{"formula": "orthorhombic InWO4", "sg": "No. 65", "xc": "Boltzmann equation in the hybrid HSE06", "remark": "without scattering by spins", "max-to-min anisotropy ratio of the phonon thermal conductivity at room temperature from HSE06 BTE calculations": 2.44, "smallest principal value of the HSE06 BTE lattice thermal conductivity tensor at room temperature [W/m-K]": 14.77, "directionally averaged HSE06 κL at room temperature [W/m-K]": 23.6}
{"formula": "NiWO4", "sg": "P2/c", "xc": "Boltzmann equation in the hybrid HSE06", "remark": "without scattering by spins", "max-to-min anisotropy ratio of the phonon thermal conductivity at room temperature from HSE06 BTE calculations": 1.85, "smallest principal value of the HSE06 BTE lattice thermal conductivity tensor at room temperature [W/m-K]": 5.68, "directionally averaged HSE06 κL at room temperature [W/m-K]": 7.8}
{"formula": "orthorhombic GaCrF6", "sg": "No. 74", "xc": "Boltzmann equation in the hybrid HSE06", "remark": "without scattering by spins", "max-to-min anisotropy ratio of the phonon thermal conductivity at room temperature from HSE06 BTE calculations": 1.05, "smallest principal value of the HSE06 BTE lattice thermal conductivity tensor at room temperature [W/m-K]": 6.99, "directionally averaged HSE06 κL at room temperature [W/m-K]": 7.2}
{"formula": "V2O3F", "sg": "Cmcm", "xc": "Boltzmann equation in the hybrid HSE06", "remark": "without scattering by spins", "max-to-min anisotropy ratio of the phonon thermal conductivity at room temperature from HSE06 BTE calculations": 1.99, "smallest principal value of the HSE06 BTE lattice thermal conductivity tensor at room temperature [W/m-K]": 12.31, "directionally averaged HSE06 κL at room temperature [W/m-K]": 19.46}